Computed values

Ge, substitutional Sb dopant next to a substitutional Ga dopant, at the measured lattice, charge 0, atom: Ge with 1 Ga at 2.41 Å and 3 Ge at 2.44 Å, 2.4 Å from the defect | r2SCAN ΔSCF (remark: such values missed their lab check; one k-point can split like atoms by about 0.3 eV) | ΔEB(Ge 2p) relative to the perfect crystal -0.29 eV | Ge 2p BE shift due to initial-state effects, relative to the perfect lattice -0.28 eV | final-state contribution to the Ge 2p core-level shift relative to the perfect crystal -0.01 eV